In the lab, Ge2N2O (phase not stated) shows a refractive index of 1.8 (film, GeO2 layer nitrided by long ammonia anneal).
Task: estimate the HSE06+BSE result for Ge2N2O in Cmc21 (uniaxially strained by +1% along [010]).
Answer: n_BSE(589 nm) 2.080

Task: estimate the r2SCAN result for Ca2GeO4 in Pbam.
Answer: mh* (harmonic average over directions) 1.972 m_e

Task: estimate the r2SCAN+D3(BJ)-ATM result for Au2AsPO8 in C2.
Answer: maximum zone-centre vibrational frequency of the computational cell 1037 1/cm and ΔE_mix vs. C2/c AuPO4 and C2/c AuAsO4 3.607 meV/atom

In experiments on SnO2 (tetragonal, P42/mnm), the formation enthalpy is -580.7 kJ/mol, or -2.006 eV/atom (298 K).
Q: What does WC give for SnO2 in C2/m?
A: The ΔHf is -1.58 eV atom⁻¹.

Task: estimate the HSE06 result for GaPtRh2 in P4/mmm (at the lattice parameters of Rh2PtSn).
Answer: softest optical mode frequency at q = 0 (negative if unstable) 87.10 1/cm

Task: estimate the HSE06 result for BiSbF6 in Amm2.
Answer: computed E_gap 5.69 eV

Task: estimate the PBEsol result for SnAu7 in Fm-3m.
Answer: softest optical mode frequency at q = 0 (negative if unstable) 38.77 1/cm

Q: What does r2SCAN give for ZnBe2SSe2 in Cmc21?
A: The ΔHf is -0.97 eV atom⁻¹.

Q: What does HSE06 give for Ag2CuC3N3S3 in Cm?
A: The cell volume per atom is 21.5 Å^3/atom.

Q: What does rVV10 give for Ga3InTe2S2 in P3m1 (at 3 GPa)?
A: The cell volume per atom is 25.9 Å^3/atom.

Task: estimate the PBEsol result for Nb3TaN4O4 in P1.
Answer: cell volume per atom 10.6 Å^3/atom

Task: estimate the TASK result for CdNa2STe in Cm.
Answer: computed E_gap 2.80 eV